* amorphous SiCN:H with a hydrogen content of 39 at.% (simulation cell Si36N22C28H54), reaction Si-N + CH3OH → Si-OCH3 + H-N of one molecule with one Si-N bond, one representative scissile bond of 1.72 Å making angles of 113° and 121° at N, first shells: 2 N and 2 C around the attacked Si, 3 Si around the leaving N: r²SCAN+rVV10 (remark: this method missed its lab check on reaction energies; the glass is a bond-switching model; the attacked bond doesn't fully break) reaction energy ΔE referenced to the isolated molecule and the bare glass, negative if favorable 1.24 eV
* the reaction CH3CHCHC* → CH2CHCHC* + H* on Rh(111): r²SCAN+rVV10//rev-vdW-DF2 (remark: not checked against measurements; the slab's lower magnetic state isn't used) reaction energy E_rxn, non-interacting separate adsorbates -0.44 eV
* amorphous HfO2 with 6.7×10¹⁴ OH/cm², reaction O-H* + O-Hf(NMe2)3* → (O)2Hf(NMe2)2* + HNMe2 (later ligand exchange; following O-H* + Hf(NMe2)4 → O-Hf(NMe2)3* + HNMe2; the grafted Hf is bonded to one O and one OH of the surface), in-plane supercell area 1.19 nm²: ωB97M-V//r²SCAN+rVV10 (remark: not checked against measurements; one patch of a glass that a learned potential made) reaction energy including product desorption -0.15 eV, reaction energy to separated products at the most favourable site found -0.21 eV, ΔE(ads. products), pre-desorption reaction energy -0.85 eV, product desorption energy 0.70 eV
* the reaction TiCl4* + H* → TiCl3* + HCl* on Si-terminated C54-TiSi2(111): rev-vdW-DF2 (remark: this method puts whole depositions too far uphill) reaction energy E_rxn, non-interacting separate adsorbates 0.98 eV
* dissociation of adsorbed SiH3I into adsorbed SiH3 and an adsorbed I atom on Si-terminated MnP-type RhSi(011) (axes b < a < c): rev-vdW-DF2 (remark: not checked against measurements; a pose with a barely broken bond is lower) reaction energy E_rxn, non-interacting separate adsorbates -1.12 eV
* splitting of CHCHCHC* into co-products CHCHC* and CH* on the (0001) face of ruthenium: rev-vdW-DF2 (remark: not checked against measurements) reaction energy E_rxn, non-interacting separate adsorbates -0.01 eV
* CH3C* → CH2C* + H* step on the Si-terminated IrSi(011) slab (axes b < a < c): RPBE//rev-vdW-DF2 (remark: not checked against measurements) reaction energy E_rxn, non-interacting separate adsorbates 0.14 eV
* HfN(100) surface step HfNCl2(a) → HfCl2(a) + N(a) (Hf/N-terminated face): r²SCAN+rVV10//rev-vdW-DF2 (remark: this method puts whole depositions too far uphill; the program warned about an electronic state) reaction energy E_rxn, non-interacting separate adsorbates 2.31 eV
* AlH(CH3)2Cl* dissociation into AlH(CH3)Cl* and CH3* on the Al/Ni-terminated NiAl(110) surface: RPBE//rev-vdW-DF2 (remark: this method puts whole depositions too far uphill) reaction energy E_rxn, non-interacting separate adsorbates -0.23 eV
* P-doped amorphous SiO2 (PSG) with eight Si atoms for every P atom (simulation cell Si32P4O74), reaction Si-O + H2 → Si-H + H-O of one molecule with one Si-O bond, attack on the Si of an SiO4 unit at one 1.63 Å bond chosen for a low saddle point, leaving O shared by 2 Si with a bridging angle of 132°: r²SCAN+rVV10 (remark: this method missed its lab check on reaction energies; the glass is a bond-switching model) reaction energy ΔE referenced to the isolated molecule and the bare glass, negative if favorable 0.79 eV
* amorphous TiO2 with 4.1 OH per 100 Å² of surface, reaction O-H* + HfCp(OMe)3 → O-Hf(OMe)3* + CpH (HfCp(OMe)3 = (cyclopentadienyl)trimethoxohafnium), in-plane cell area 1.46 nm²: ωB97M-V//r²SCAN+rVV10 (remark: not checked against measurements; one patch of a glass that a learned potential made) E(adsorbed products) − E(separated reactants) -1.77 eV, E(separated products) − E(separated reactants) -1.29 eV, by-product desorption energy 0.48 eV
* reaction tmm* → CH2C(CH)CH2* + H* on Mo(111), tmm: trimethylenemethane: r²SCAN+rVV10//rev-vdW-DF2 (remark: not checked against measurements) reaction energy E_rxn, non-interacting separate adsorbates -0.05 eV